Simulation summary

Sr2ZnGe3 (strontium zinc germanide) [Fmmm] by r2SCAN → mean Bader basin volume (Sr) 20.2 Å³, mean Bader basin volume (Zn) 21.1 Å³, mean Bader basin volume (Ge) 28.6 Å³
Ba2MgPt2 [Immm] by r2SCAN → mean Bader basin volume (Ba) 28.1 Å³, mean Bader basin volume (Mg) 10.7 Å³, mean Bader basin volume (Pt) 35.3 Å³